tetragonal Al2GaN2As(100) (space group I-4m2) (5.1 Å film) was studied in LDA, where its density of states within about 0.2 eV of the Fermi energy equals 0.154 states/eV per atom.
Within EAM (force field), monoclinic Ta-W compound TaW6(001) (space group C2/m) (21.0 Å film) is found to have a specific surface energy of 3.02 J m-2.
Within PBE+D3(BJ), Ru2Br3I3 (space group Amm2) is found to have a length of lattice vector a of 5.972 Å, a unit-cell edge length b of 11.49 Å and a c of 6.673 Å.
Within PBEsol, a (100)-oriented surface of tetragonal YRh2Si2 (yttrium rhodium silicide) (space group I4/mmm) (8.0 Å film) (remark: doubtful) is found to have a density of states within about 0.2 eV of the Fermi energy of 0.566 states/eV per atom.